Computed values

1. cubic MgScCu₂ (space group Fm-3m, cubic), magnesium-site tin, 1/8 substitution: PET-OMAD-S (machine-learned potential) substitution energy E_sub -0.90 eV